Simulation summary

## UNi2Al3 (P6/mmm)
DFT-PBEsol results
remark: not the ground state
density of states within about 0.2 eV of the Fermi level: 1.187 states/eV per atom
spin polarisation near the Fermi level: 57.55 %
largest spin moment on one atom: 1.557 μB

## orthorhombic InAl3N2P2 (Cmm2, no. 35)
DFT-r2SCAN results
density of states within about 0.2 eV of the Fermi level: 0.067 states/eV per atom

## hexagonal monostrontium ruthenate (P63mc, no. 186)
WC results
density of states within about 0.2 eV of the Fermi level: 0.660 states/eV per atom

## orthorhombic NiGe (Pnma), +2% biaxial strain in the (001) plane
DFT-r2SCAN results
density of states within about 0.2 eV of the Fermi level: 0.265 states/eV per atom
mean in-plane stress, positive in tension: 4.756 GPa

## monoclinic TaMo2S3Se3 (Cm, no. 8), +1.5% (001) biaxial strain, out-of-plane dimension fixed
rev-vdW-DF2 results
density of states within about 0.2 eV of the Fermi level: 0.369 states/eV per atom
energy relative to the unstrained cell: 3.140 meV/atom
mean in-plane stress, positive in tension: 1.836 GPa

## YAgCuGa (F-43m)
DFT-r2SCAN results
density of states within about 0.2 eV of the Fermi level: 0.308 states/eV per atom
mean Fermi velocity: 7.590 10⁵ m/s
elastic constant C11: 112.9 GPa
elastic constant C12: 83.51 GPa
elastic constant C44: -0.29 GPa

## rhombohedral TiNb5Ge3 (R3, no. 146)
DFT-r2SCAN results
density of states within about 0.2 eV of the Fermi level: 0.493 states/eV per atom

## tetragonal Ag2ZnGeTe4 (I-42m, no. 121)
DFT (LDA) results
density of states within about 0.2 eV of the Fermi level: 0.144 states/eV per atom

## SrAuAs (P-6m2), +2.4% biaxial strain in the (0001) plane, other dimensions held
DFT (LDA) results
density of states within about 0.2 eV of the Fermi level: 0.039 states/eV per atom
energy relative to the unstrained cell: 18.47 meV/atom
mean in-plane stress, positive in tension: 5.077 GPa

## tetragonal Sc5As4S (I4/mmm, no. 139)
HLE17 results
density of states within about 0.2 eV of the Fermi level: 0.275 states/eV per atom

## V3Nb2 (R-3m)
DFT-PBEsol results
density of states within about 0.2 eV of the Fermi level: 1.661 states/eV per atom

## tetragonal MoFeGa (I4mm, no. 107)
DFT-PBEsol results
remark: doubtful
density of states within about 0.2 eV of the Fermi level: 0.736 states/eV per atom
mean Fermi velocity: 3.015 10⁵ m/s
shear modulus (Hill average): 100.0 GPa
Young's modulus (Hill average): 261.6 GPa
elastic constant C11: 342.6 GPa
elastic constant C12: 142.9 GPa